{"compound": "triclinic InTlW2O2Br8", "space_group": "P-1, No. 2", "method": "LDA", "remark": "doubtful: it includes the strain energy of another functional's geometry", "energy of mixing from WTlOBr4 and WInOBr4 in the C2/m structure [meV/atom]": -1.562}